1. transition state for the gas-phase silylation reaction AlCl₃ + SiH₄ → Al(SiH₃)Cl₂ + HCl, singlet pathway: ωB97X-D3(BJ) r(H–Cl) for the bond being formed 1.46 Å, H–Cl Mayer bond order (forming bond) 0.55
2. amorphous InGaZnO4 (cooled at 3 K/ps), In atom (bonded to 6 O at 2.10 to 2.24 Å), defect-free, quenched sample 4: LAK on r2SCAN geometries (remark: such values missed their lab check, which had only other elements; a learned potential made the glass; the sign means little, as η is near 1) indium-115 quadrupolar coupling C_Q -131 MHz